1. BaSrSi in Pnma, No. 62: PET-OMat-S+D3(BJ) (machine-learned potential) K_0 29 GPa
2. TiPtNi₃Al₅ in P1, No. 1, neutral vacant nickel site (VNi) (next to 8 Al, 2 Ni and 2 Pt), 30-site supercell, all Δμ = 0 relative to the elemental phases: DFT (PBEsol) E_form 1.2 eV
3. Ag₃Ga₂AlSeS₅ in P1, No. 1: DFT (r2SCAN) formation energy -0.7 eV per atom
4. LuCu2O4 in I41/a, neutral Lu vacancy, 28-atom cell: hybrid DFT (HSE06) DOS near E_F (about ±0.4 eV) 0.074 states/eV per atom, spin polarisation near the Fermi level 89.93 %, net magnetic moment of the simulation cell (spin only) 1 μ_B, largest local spin magnetic moment μ_spin 0.375 μ_B
5. Li₅NBr₂ in Immm, No. 71, neutral native bromine interstitial (Brᵢ), 40-site supercell, all Δμ = 0 relative to the elemental phases: DFT (PBEsol) E_form 0.3 eV
6. Ca₄ZnAl in P4/mmm, No. 123, (110) surface, slab thickness = 7.8 Å: hybrid DFT (HSE06) (remark: doubtful) DOS near E_F (about ±0.2 eV) 0.581 states/eV per atom
7. AsPSe₃ in C2/m, No. 12: rev-vdW-DF2 average volume per atom 23 Å^3/atom
8. TaPd₂Cu in P4/mmm, No. 123, (110) surface, slab thickness = 6.0 Å: rMS-RPBEl theoretical band-gap energy 0.0 eV
9. Y₉CuPd₂₃Au₃ in Cm, No. 8: rev-vdW-DF2 DOS near E_F (about ±0.4 eV) 0.474 states/eV per atom
10. Pt₇Cu in Fm3̄m, No. 225, platinum-site antimony (SbPt) (next to 2 Cu and 10 Pt), substitution level 1/28: DFT (r2SCAN) (remark: doubtful) ΔE_sub -0.5 eV
11. In5Ga3As8 in Pm, neutral In vacancy (site 4 of 5), 32-atom cell, from the pure elements: hybrid DFT (HSE06) (remark: doubtful: it includes the strain energy of another functional's geometry) E_form 4.1 eV
12. NaBTiO4 in I-4, (100) surface, 4.9 Å film: HISS theoretical minimum direct band gap 6.525 eV
13. TaRh in Pmma, No. 51: DFT (PBEsol) formation energy -0.5 eV per atom
14. Sr₃Ca₃As₄P₂ in P6̄2m, No. 189, phosphorus-site silicon (SiP), substitution level 1/6: r2SCAN+D3(BJ)-ATM (remark: doubtful) net magnetic moment of the simulation cell (spin only) 0.500 μ_B, largest local spin magnetic moment μ_spin 0.100 μ_B
15. Sr2OPo in P4/nmm, (001) surface, 9.5 Å film: PET-MAD-S 1.6+D3(BJ) (machine-learned potential) surface energy 0.4 J/m^2
16. Mn2CoAl in F-43m, Zr substituting for Mn (next to 4 Co and 4 Mn), 1 in 16: r2SCAN+rVV10 (remark: doubtful: it includes the strain energy of another functional's geometry) ΔE_sub -0.2 eV
17. CsSnTe2S in P-1, K substituting for Cs, 12.5% K: DFT (r2SCAN) length of lattice vector a 7.376 Å, b 8.112 Å, lattice constant c 8.200 Å, mean distance between the dopant and its 2 nearest neighbours 3.288 Å, atomic volume change ΔΩ/Ω_0 -0.754 %
18. Ni3Fe in P4/nmm, (100) surface, 6.1 Å film: EAM (force field) surface energy 2.0 J/m^2
19. MgZn₆S₃Te₄ in Cm, No. 8, tellurium-site arsenic (AsTe) (site 3 of 4), substitution level 1/12: hybrid DFT (HSE06) (remark: doubtful: it includes the strain energy of another functional's geometry) ΔE_sub 1.7 eV
20. PdAuAg₆ in P6̄m2, No. 187, neutral native silver interstitial (Agᵢ), 24-site supercell, all Δμ = 0 relative to the elemental phases: r2SCAN+SOC (remark: doubtful: it includes the strain energy of another functional's geometry) E_form 2.7 eV
21. ZrCo₄Ge₆ in I4̄2m, No. 121, (001) surface, slab thickness = 8.5 Å: DFT (LDA) (remark: doubtful: it includes the strain energy of another functional's geometry) surface energy 1.6 J/m^2
22. RuAl₆ in Cmcm, No. 63, aluminum-site indium (InAl) (site 3 of 3), substitution level 1/24: PET-OMAD-S (machine-learned potential) ΔE_sub 0.7 eV
23. BaPt₂Zn₄, (100)-cut slab, slab thickness of about 8 Å, surface indexed in the ordered cell: DFT (LDA) DOS near E_F (about ±0.2 eV) 0.376 states/eV per atom
24. ZrNbGa in I4/mmm, No. 139, (100) surface, slab thickness = 7.6 Å: HSE12s E_vac − E_F 3.6 eV
25. Ti₂NbGe₆ in C222, No. 21, (001) surface, slab thickness = 20.2 Å: DFT (PBEsol) DOS near E_F (about ±0.2 eV) 0.565 states/eV per atom
26. PdCu₈ in I4/mmm, No. 139, (100) surface, slab thickness = 11.5 Å: DFT (PBEsol) surface energy 1.9 J/m^2
27. A15 trichromium silicide, chromium-site tin (SnCr), substitution level 1/24: DFT (PBEsol) DOS near E_F (about ±0.4 eV) 0.739 states/eV per atom
28. Ca2RhZn3, (10-10) film, about 9 Å thick (on the ordered crystal's own axes): hybrid DFT (HSE06) E_vac − E_F 2.6 eV
29. Mn₂Cl₂BrI in Cm, No. 8, manganese-site copper (CuMn) (next to 3 Br and 3 Cl), substitution level 1/8: rVV10 ΔE_sub 1.4 eV
30. La2RhAu3Zn4 in P-4m2: DFT (r2SCAN) length of lattice vector a 4.272 Å, lattice constant c 10.96 Å
31. In₂Ga₂N₃As in Cm, No. 8, (010) surface, slab thickness = 8.5 Å: rMS-RPBEl E_vac − E_VBM 4.7 eV
32. Zn₂GaPN₄ in I4̄, No. 82, (100) surface, slab thickness = 4.5 Å: hybrid DFT (HSE06) theoretical band-gap energy 1.8 eV